DFT results

bare monoclinic HfO2(001), F atom (in F4Mo; bonded to Mo, and to 2 Hf of the surface) of reacted MoF6 (split into F4Mo (on Hf and O) and 2 × F (on Hf)), coverage 0.95 per nm² / r²SCAN ΔSCF on r²SCAN+rVV10 geometries (remark: not checked against measurements; the surface is metastable, as it has a lower form; other products may be lower) / core-level F 1s binding-energy shift (relative to F bonded to Mo in gaseous MoF6) -1.57 eV / initial-state part of the F 1s shift (relative to F bonded to Mo in gaseous MoF6) -0.55 eV / final-state (screening) part of the F 1s shift (relative to F bonded to Mo in gaseous MoF6) -1.02 eV